First-principles data

At the r2SCAN+U level, Ac3Al2NiO9 (P-3m1, #164) shows a Ni-projected spin moment magnitude from a calculation with spin-orbit coupling of 1.28 Bohr magnetons and a net spin magnetic moment including spin–orbit interaction of 1.00 μB per formula unit.